First-principles data

GFN1-xTB (tight binding) run on WMoSe₄, two-dimensional structure, uniaxial strain εxx = +2.25%, x ∥ shortest lattice vector finished: mh* (harmonic average over directions) = 0.954 m_e, energy difference ΔE with respect to the unstrained lattice = 4.273 meV/atom, 2D uniaxial stress σ (positive in tension) = 1.851 N/m
DFT-PBEsol run on Ga3Al2P4As (Cm), +3% uniaxial strain along [001] finished: mh* (harmonic average over directions) = 0.245 m_e, energy difference ΔE with respect to the unstrained lattice = 8.268 meV/atom, axial stress under uniaxial loading (tensile positive) = 4.337 GPa
DFT (r2SCAN) run on LuGa₃O₆ (Cm) (remark: doubtful) finished: mh* (harmonic average over directions) = 1.662 m_e
DFT (LDA) run on MgZn₇O₈ (Pm), ε = +1.6% along [010], all other strain components zero finished: mh* (harmonic average over directions) = 0.543 m_e
DFT-PBEsol run on HfTiO₄ (hafnium titanate) (Pmmm), uniaxially strained by -1.2% along [100] finished: mh* (harmonic average over directions) = 2.385 m_e, energy difference ΔE with respect to the unstrained lattice = 2.053 meV/atom, axial stress under uniaxial loading (tensile positive) = -4.666 GPa
DFT (r2SCAN) run on In₂ScAlN₄ (Cm), uniaxially strained by +2% along [100] (remark: doubtful) finished: mh* (harmonic average over directions) = 1.665 m_e
r2SCAN+rVV10 run on ScCl₃ (scandium chloride) (R3̄), (0001) in-plane biaxial strain of +4.5%, no out-of-plane cell relaxation finished: mh* (harmonic average over directions) = 1.398 m_e, energy difference ΔE with respect to the unstrained lattice = 19.23 meV/atom, half-trace of the in-plane stress tensor (compression negative) = 2.480 GPa
DFT-PBEsol run on NaMnO2 (P2/c), -2.4% biaxial strain in the (010) plane, other dimensions held (remark: doubtful) finished: mh* (harmonic average over directions) = 0.801 m_e
DFT-PBEsol run on YScInN₃ (I4mm), biaxial ε∥ = -2%, (100) plane finished: mh* (harmonic average over directions) = 0.404 m_e, energy difference ΔE with respect to the unstrained lattice = 12.50 meV/atom, half-trace of the in-plane stress tensor (compression negative) = -8.068 GPa
DFT-PBE run on Al₄AsSb₂P (Pm) finished: mh* (harmonic average over directions) = 0.201 m_e, Hill shear modulus = 34.22 GPa, polycrystalline Young's modulus (Hill) = 85.93 GPa, Voigt-Reuss-Hill Poisson ratio ν_VRH = 0.256, empirically predicted hardness HV = 5.167 GPa
DFT (r2SCAN) run on tetragonal Ruddlesden-Popper Sr₃Hf₂O₇, biaxial ε∥ = -0.8%, (001) plane finished: mh* (harmonic average over directions) = 1.437 m_e, energy difference ΔE with respect to the unstrained lattice = 1.976 meV/atom, half-trace of the in-plane stress tensor (compression negative) = -2.747 GPa
DFT-PBEsol run on SbTiNbO₆ (P1̄), biaxial ε∥ = -0.5%, (001) plane finished: mh* (harmonic average over directions) = 0.948 m_e, energy difference ΔE with respect to the unstrained lattice = 0.535 meV/atom, half-trace of the in-plane stress tensor (compression negative) = -1.126 GPa
DFT-PBEsol run on β-yttrium disilicate (C2/m), uniaxially strained by +1% along [001] finished: mh* (harmonic average over directions) = 2.629 m_e, energy difference ΔE with respect to the unstrained lattice = 0.426 meV/atom, axial stress under uniaxial loading (tensile positive) = 1.198 GPa
DFT-PBEsol run on HgZn3S4 (P3m1) finished: mh* (harmonic average over directions) = 0.362 m_e
PBE+U run on Cu2GaScO4 (P-3m1) finished: mh* (harmonic average over directions) = 2.255 m_e
BLYP run on Ba2Bi2O5 (P21/c), +2.4% biaxial strain in the (001) plane, other dimensions held finished: mh* (harmonic average over directions) = 1.578 m_e
DFT-PBEsol run on Mg₄ZrTiO₈ (C2/m) (remark: doubtful) finished: mh* (harmonic average over directions) = 1.849 m_e
DFT-PBEsol run on Hf₃ZrO₈ (Cmmm) (remark: doubtful) finished: mh* (harmonic average over directions) = 0.705 m_e
DFT-PBEsol run on Cs₂RbYCl₆ (Fm3̄m) (remark: doubtful) finished: mh* (harmonic average over directions) = 2.915 m_e
DFT (LDA) run on Pb4SSeTe2 (C2/m), +0.75% uniaxial strain along [100] (remark: doubtful: the gap is so narrow that the bands may be inverted) finished: mh* (harmonic average over directions) = 0.091 m_e
GLLB-SC run on GeSiP₂ (P3m1), under an applied pressure of 2 GPa finished: mh* (harmonic average over directions) = 0.411 m_e
DFT-PBE run on delafossite AgTaN₂ (R3̄m), (0001) in-plane biaxial strain of +2%, no out-of-plane cell relaxation finished: mh* (harmonic average over directions) = 0.332 m_e, energy difference ΔE with respect to the unstrained lattice = 13.46 meV/atom, half-trace of the in-plane stress tensor (compression negative) = 7.755 GPa
DFT-PBE run on K₄ZnAsP (R3m), uniaxially strained by +1.5% along [112̄0] (remark: doubtful) finished: mh* (harmonic average over directions) = 2.221 m_e
mBJ run on Sn3GeO4 (C2/m), +3% uniaxial strain along [001] finished: mh* (harmonic average over directions) = 2.385 m_e